Calculated properties

* a-MgO–SiO$_2$ (50 mol% MgO, 50 mol% SiO$_2$): DFT-HSE06 (remark: a learned potential made the glass) calculated energy gap including band tails 5.42 eV
* a-Al$_{0.55}$Si$_{0.36}$La$_{0.09}$O$_{1.24}$N$_{0.29}$: DFT-HSE06 (remark: a learned potential made the glass) calculated energy gap including band tails 4.44 eV
* a-Al$_2$O$_3$–Ta$_2$O$_5$–SiO$_2$ (48.2 mol% Al$_2$O$_3$, 27.2 mol% Ta$_2$O$_5$, 24.6 mol% SiO$_2$): DFT-HSE06 (remark: a learned potential made the glass) calculated energy gap including band tails 5.11 eV
* amorphous Mg50Al45Si5 oxide: DFT-HSE06 (remark: a learned potential made the glass) calculated energy gap including band tails 4.80 eV
* a-SiO$_2$–La$_2$O$_3$ (91.9 mol% SiO$_2$, 8.1 mol% La$_2$O$_3$): DFT-HSE06 (remark: a learned potential made the glass) calculated energy gap including band tails 5.88 eV
* a-SiO$_2$–Al$_2$O$_3$–La$_2$O$_3$ (75 mol% SiO$_2$, 15.6 mol% Al$_2$O$_3$, 9.4 mol% La$_2$O$_3$): DFT-HSE06 (remark: a learned potential made the glass) calculated energy gap including band tails 5.69 eV
* amorphous Si76La15Al9 oxynitride with 21% N: DFT-HSE06 (remark: a learned potential made the glass) calculated energy gap including band tails 4.76 eV
* a-Si$_{0.42}$Sr$_{0.29}$Y$_{0.29}$O$_{0.92}$N$_{0.43}$: DFT-r2SCAN (remark: a learned potential made the glass) calculated energy gap including band tails 3.06 eV